a-In–Ga–Zn–O with cation ratio In:Ga:Zn = 1:1:4, Zn atom (with a share of the trapped electrons; neighbours O at 1.98, 1.98 and 2.16 Å; nearest metal Zn at 2.51 Å; 1.51 Å from the defect) at an O vacancy (charge 0; the missing O was bonded to 1 In and 3 Zn; nearest metals Zn at 1.5 Å, Zn at 1.6 Å, Zn at 1.6 Å, In at 2.4 Å and Zn at 3.6 Å) | LAK ΔSCF on r2SCAN geometries (remark: not checked against measurements; a learned potential made the glass) | Zn 2p chemical shift in binding energy, referenced to the average of all Zn sites in the defect-free film: 0.42 eV
a-In–Ga–Zn–O with cation ratio In:Ga:Zn = 1:4:1, Zn atom (neighbours O at 1.94, 1.98, 2.01 and 2.10 Å; nearest metal Ga at 2.90 Å; 2.41 Å from the defect) at interstitial H (charge +1; as a hydroxyl; nearest metals Zn at 2.4 Å, In at 2.7 Å, In at 2.8 Å, Zn at 2.9 Å and Ga at 3.2 Å) | HSE06 ΔSCF on r2SCAN geometries (remark: not checked against measurements; a learned potential made the glass; without the cell's charged background, about 0.2 eV higher per unit of positive charge) | Zn 2p chemical shift in binding energy, referenced to the average of all Zn sites in the defect-free film: 0.61 eV
indium zinc oxide (amorphous, 1 In per 5 Zn), Zn atom (neighbours O at 1.92, 1.95 and 2.00 Å; H at 1.63 Å; nearest metal Zn at 2.64 Å; 1.63 Å from the defect) at interstitial H (charge -1; as H on metal; nearest metals Zn at 1.6 Å, Zn at 1.7 Å, Zn at 2.9 Å, Zn at 3.2 Å and Zn at 3.2 Å) | r2SCAN ΔSCF (remark: not checked against measurements; a learned potential made the glass; usually not the lowest form at this charge; includes a lasting rearrangement of the glass; without the cell's charged background, about 0.2 eV higher per unit of positive charge) | Zn 2p chemical shift in binding energy, referenced to the average of all Zn sites in the defect-free film: -0.03 eV
bilayer of a-Al₂O₃ on top of a-InGaZn₄O₇, Zn atom (bonded to 3 O at 1.97 to 2.16 Å and 1 Zn at 2.81 Å; 1.8 Å from the defect's centre; 2.9 Å into the amorphous InGaZn4O7 from the interface) at an O vacancy (charge 0; 2.2 Å into the amorphous InGaZn4O7 from the interface) in a stack | r2SCAN ΔSCF on HSE06 geometries (remark: atoms' shifts narrowly missed their lab check; one small model of the interface) | Zn 2p core-level shift (CLS) referenced to the same atom in the defect-free cell: 0.14 eV
a-In–Ga–Zn–O with cation ratio In:Ga:Zn = 2:1:1, Zn atom (neighbours O at 1.96, 2.02, 2.03 and 2.29 Å; H at 1.84 Å; nearest metal Ga at 2.88 Å; 1.77 Å from the defect) at an O vacancy holding one H (charge +1; as H on metal; the missing O was bonded to 1 In, 2 Ga and 1 Zn; nearest metals Ga at 1.8 Å, Zn at 1.8 Å, In at 2.2 Å, Ga at 2.9 Å and In at 3.7 Å) | LAK ΔSCF on r2SCAN geometries (remark: not checked against measurements; a learned potential made the glass; without the cell's charged background, about 0.2 eV higher per unit of positive charge) | Zn 2p chemical shift in binding energy, referenced to the average of all Zn sites in the defect-free film: 0.42 eV
indium zinc oxide (amorphous, 1 In per 3 Zn), Zn atom (neighbours O at 2.03, 2.04, 2.18 and 2.44 Å; H at 1.63 Å; nearest metal Zn at 3.00 Å; 1.63 Å from the defect) at two interstitial H from a split H2 (charge 0; as one H on metal and a hydroxyl; the metals nearest to either H are Zn at 1.6 Å, Zn at 2.3 Å, Zn at 2.4 Å, Zn at 2.4 Å and Zn at 2.6 Å) | HSE06 ΔSCF on r2SCAN geometries (remark: not checked against measurements; a learned potential made the glass) | Zn 2p chemical shift in binding energy, referenced to the average of all Zn sites in the defect-free film: 0.18 eV
amorphous In-Ga-Zn oxide (In:Ga:Zn = 2:1:2), Zn atom (neighbours O at 1.92, 2.00 and 2.02 Å; H at 1.63 Å; nearest metal In at 3.05 Å; 1.63 Å from the defect) at an O vacancy holding one H (charge +1; as H on metal; the missing O was bonded to 3 In and 1 Zn; nearest metals In at 1.8 Å, Zn at 2.0 Å, In at 2.2 Å, Ga at 3.5 Å and Zn at 3.7 Å) | LAK ΔSCF on r2SCAN geometries (remark: not checked against measurements; a learned potential made the glass; includes a lasting rearrangement of the glass; without the cell's charged background, about 0.2 eV higher per unit of positive charge) | Zn 2p chemical shift in binding energy, referenced to the average of all Zn sites in the defect-free film: 0.21 eV
gallium zinc oxide (amorphous, 1 Ga per 5 Zn), metal with a share of the trapped electrons at an O vacancy (charge 0) | HSE06 ΔSCF on r2SCAN geometries (remark: not checked against measurements; a learned potential made the glass; some sites include a lasting rearrangement of the glass) | avg. ΔBE(Zn 2p) (34 Zn sites, vs. mean Zn BE of the defect-free film): 0.04 eV | lowest Zn 2p chemical shift from the mean zinc binding energy in the defect-free film (34 sites where the atom is zinc): -0.73 eV | Zn 2p core-level binding energy shift relative to the Zn average in the defect-free film (maximum over 34 sites where the atom is Zn): 0.78 eV | site-to-site variation (1σ) in the Zn 2p core-level shift across the 34 sites where the atom in question is Zn: 0.42 eV | mean Zn 2p core-level binding-energy shift over the 6 sites bonded to 2 O (relative to the Zn mean in the defect-free film): 0.54 eV | mean Zn 2p core-level binding-energy shift over the 28 sites bonded to 3 O (relative to the Zn mean in the defect-free film): -0.07 eV
indium zinc oxide (amorphous, 5 In per 1 Zn), Zn atom (neighbours O at 1.89, 2.02, 2.03 and 2.05 Å; nearest metal In at 2.77 Å; 1.33 Å from the defect) at an O vacancy (charge +2; the missing O was bonded to 3 In and 1 Zn; nearest metals Zn at 1.3 Å, In at 2.3 Å, In at 2.4 Å, In at 2.9 Å and Zn at 3.2 Å) | LAK ΔSCF on r2SCAN geometries (remark: not checked against measurements; a learned potential made the glass; includes a lasting rearrangement of the glass; without the cell's charged background, about 0.2 eV higher per unit of positive charge) | Zn 2p chemical shift in binding energy, referenced to the average of all Zn sites in the defect-free film: 0.71 eV
a-In–Ga–Zn–O with cation ratio In:Ga:Zn = 2:1:3, Zn atom (neighbours O at 1.90, 1.93, 1.98 and 2.43 Å; nearest metal Zn at 2.82 Å; 3.81 Å from the defect) at an O vacancy (charge +2; the missing O was bonded to 2 Ga and 1 Zn; nearest metals Ga at 1.4 Å, Zn at 2.2 Å, Ga at 2.5 Å, Zn at 2.7 Å and Zn at 2.8 Å) | HSE06 ΔSCF on r2SCAN geometries (remark: not checked against measurements; a learned potential made the glass; includes a lasting rearrangement of the glass; without the cell's charged background, about 0.2 eV higher per unit of positive charge) | Zn 2p chemical shift in binding energy, referenced to the average of all Zn sites in the defect-free film: 0.54 eV
indium zinc oxide (amorphous, 1 In per 2 Zn), Zn atom (neighbours O at 1.92, 1.98 and 2.00 Å; H at 1.60 Å; nearest metal Zn at 2.69 Å; 1.6 Å from the defect) at an O vacancy holding one H (charge -1; as H on metal; the missing O was bonded to 1 In and 3 Zn; nearest metals Zn at 1.9 Å, Zn at 2.1 Å, In at 2.3 Å, Zn at 2.4 Å and Zn at 2.8 Å) | LAK ΔSCF on r2SCAN geometries (remark: not checked against measurements; a learned potential made the glass; it may ionize in a larger cell; metals trap two of the electrons, and in HSE06 such forms are almost never as stable as charge +1; without the cell's charged background, about 0.2 eV higher per unit of positive charge) | Zn 2p chemical shift in binding energy, referenced to the average of all Zn sites in the defect-free film: 0.18 eV
gallium zinc oxide (amorphous, 5 Ga per 1 Zn), Zn atom (neighbours O at 1.93, 1.97, 2.03 and 2.05 Å; nearest metal Ga at 3.04 Å), defect-free, quenched sample 4 | LAK ΔSCF on r2SCAN geometries (remark: not checked against measurements; a learned potential made the glass) | Zn 2p chemical shift in binding energy, referenced to the average of all Zn sites in the defect-free film: -0.35 eV